Pt8PdB5 (C2/m)
functional: r²SCAN
mean interband ε2 from 800 to 2500 nm: 41

Sn4Zn3MgSr2 (P-4m2)
functional: r²SCAN
mean interband ε2 from 800 to 2500 nm: 13